DFT results

With r2SCAN-L, we obtain for a neutral Mg-on-Ni antisite in MgNi2In (P4/mmm) (32-atom cell, from the pure elements) (remark: doubtful: it includes the strain energy of another functional's geometry) a formation energy E_f of 0.7 eV.
With PET-OMat-S (machine-learned potential), we obtain for a Fe_Ni^{0} center in tetragonal MnFe2Ni (I4/mmm, No. 139) (36-atom host supercell, chemical potentials taken from the elemental phases) a formation energy E_f of 0.2 eV.
Calculations on a neutral Sn vacancy in La5Sn3Cl (P63/mcm) (36-atom cell, from the pure elements) with PET-OMAD-S (machine-learned potential) yield a formation energy E_f of 2.3 eV.
Calculations on a Hf_In^{0} center in cubic HfFeRhIn (F-43m, No. 216) (32-atom host supercell, chemical potentials taken from the elemental phases) with BEEF-vdW (remark: doubtful: it includes the strain energy of another functional's geometry) yield a formation energy E_f of -0.7 eV.
With DFT-HSE06, we obtain for a neutral Ge vacancy (site 8 of 13) in SnGe13 (Cm) (42-atom cell, Ge-rich) (remark: doubtful: it includes the strain energy of another functional's geometry) a formation energy E_f of 3.0 eV.
With PET-OMAD-S (machine-learned potential), we obtain for a V_W^{0} center (next to 4 Se and 2 Te) in monoclinic ordered TaWSe3.5Te0.5 (Pm, No. 6) (24-atom host supercell, chemical potentials taken from the elemental phases) (remark: doubtful: it includes the strain energy of another functional's geometry) a formation energy E_f of 3.0 eV.
With DFT-PBEsol, we obtain for a V_As^{0} center (site 2 of 3) in monoclinic In2Ga4As5Sb (C2, No. 5) (24-atom host supercell, chemical potentials taken from the elemental phases) (remark: doubtful: it relaxed to a cell whose proportions differ from the given one's by over 8%) a formation energy E_f of 2.5 eV.
With DFT-HSE06, we obtain for a H_i^{0} center in tetragonal BaPt2Zn2 (I4/mmm, No. 139) (25-atom host supercell, chemical potentials taken from the elemental phases) (remark: doubtful: it includes the strain energy of another functional's geometry) a formation energy E_f of -0.1 eV.
With DFT-HSE06, we obtain for a Pb_S^{0} center (site 1 of 3) in orthorhombic Pb4CdS5 (Immm, No. 71) (30-atom host supercell, chemical potentials taken from the elemental phases) (remark: doubtful: it includes the strain energy of another functional's geometry) a formation energy E_f of 3.7 eV.
With DFT (LDA), we obtain for a V_Co^{0} center in trigonal La7YCo3 (P3, No. 143) (33-atom host supercell, chemical potentials taken from the elemental phases) (remark: doubtful: it includes the strain energy of another functional's geometry) a formation energy E_f of 0.1 eV.
Calculations on a Vac_Ta^{0} center (site 2 of 3) in rhombohedral VTa3NbC5 (R3m, No. 160) (40-atom host supercell, chemical potentials taken from the elemental phases) with DFT-HSE06 (remark: doubtful: it includes the strain energy of another functional's geometry) yield a formation energy E_f of 4.6 eV.
Calculations on a neutral Sc vacancy (6-fold site) in Sc3GeN2 (P63/mmc) (36-atom cell, from the pure elements) with MS-B86bl (remark: doubtful: it includes the strain energy of another functional's geometry) yield a formation energy E_f of 4.4 eV.